First-principles data

At the r2SCAN level, Al on Si's site next to Sn on Si's site in diamond cubic Si [Fd-3m] (in its lowest form at each charge) (remark: the pair may not be bound) shows an algebraically smallest eigenvalue of Pij, the elastic dipole tensor, in the -1 charge state with EF at the valence-band edge (positive if the crystal expands) of 9.6 eV, a middle eigenvalue of the elastic dipole tensor, charge state -1, EF at the valence band maximum (positive for lattice expansion) of 10.2 eV and a maximum eigenvalue of the elastic dipole tensor Pij for q = -1 and EF = E_VBM (positive = expansive) of 10.2 eV.
At the LAK on r2SCAN geometries level, an O atom (bonded to 2 In and 1 Ga at 1.86 to 2.10 Å) (the lower in coupling of 2 such) in amorphous InGaZnO4 of low density (5.53 g/cm³) (defect-free, quenched sample 7) (remark: such values missed their lab check; a learned potential made the glass) shows a ¹⁷O quadrupole coupling C_Q (eQV_zz/h) of 4.24 MHz.
At the PBEsol ΔSCF on HSE06 geometries level, a Si atom (bonded to 4 O at 1.57 to 1.74 Å; 2.4 Å from the defect's centre; 2.1 Å into the amorphous SiO2 from the interface) at interstitial H (charge +1; 3.0 Å into the amorphous SiO2 from the interface) in a stack of SiO2-on-silicon system with (110) substrate orientation (remark: atoms' shifts narrowly missed their lab check; one small model of the interface; the frozen core made Si's shifts 12% too large in test molecules; includes this model's interface dipole) shows a Si 2p BE shift (zero at the mean line inside defect-free Si) of 4.43 eV, an initial-state contribution to the Si 2p core-level shift relative to the mean line position inside the defect-free Si of 2.47 eV and a contribution of final-state effects to ΔEB(Si 2p), measured from the mean EB inside the Si without the defect of 1.96 eV.
At the LC-ωPBE-D3(BJ)/SMD//B3LYP-D4 with no outer waters level, the aqueous conversion of [Ta(NO3)(OH)4(H2O)] (distorted octahedral, singlet, ligand bound by 1 O) to [Ta(NO3)(OH)4] (octahedral, singlet, ligand bound by 2 O) (balanced by liquid water; ligand, in any protonation state: nitrate) (remark: not checked against measurements) shows a standard Gibbs energy change at 25 °C of 7.5 kJ mol⁻¹.
At the PBEsol level, the band of the rock of CH3 bonded to N (the 2nd highest in wavenumber of 4 such; one mode per cell) at the reacting site after the step N-H* + SiMe2(NMe2)2 → N-SiMe2(NMe2)* + HNMe2 on β-Si3N4(0001) with 6.0 NH2 and 6.0 NH per nm² (1.5 nm² cell) (remark: such values missed their lab check in r2SCAN+rVV10; the product may have lower forms) shows a harmonic vibrational wavenumber ν̃ of 1117 cm⁻¹.
At the PBEsol with a finer k-mesh on r2SCAN+rVV10 geometries level, a shorted capacitor of polar (Pca21) ZrO2 (111) between Ti(0001) electrodes (6 cation planes thick, hcp Ti strained to fit the film, single domain, polarization counted from cubic fluorite) (remark: the same calculation in HSE06 missed its lab check; the electrode is strained by up to 7.4%; an electrode reconstructed; an interface reacted) shows an electron barrier Φe at the interface with negative bound polarization charge of 0.75 eV, an n-type SBH (polarization into the interface) of 0.83 eV, a hole injection barrier at the electrode from which the polarization points away of 3.06 eV and a p-type Schottky barrier with polarisation pointing towards the interface of 2.97 eV.
At the LAK level, InNbS2 [P-6m2] (r2SCAN structure) shows a ⟨vF⟩ of 5.15 ×10⁵ m/s.
According to r2SCAN ΔSCF on r2SCAN+rVV10 geometries, a C atom (bonded to 3 H and C; C-C 1.53 Å; one of 2 alike) of intact adsorbed Hf(NEtMe)4 on amorphous SiO2 with 4.1 OH groups/nm² (coverage 0.69 per nm²) (remark: its lab check passed, but had no case like this; one small patch, and a learned potential made the glass; the surface is metastable, as it has a lower form; at best metastable, as a reacted form is lower) has a C 1s binding energy (referenced to the vacuum level of the adsorbate-free surface, calibrated to one measured line) of 290.37 eV.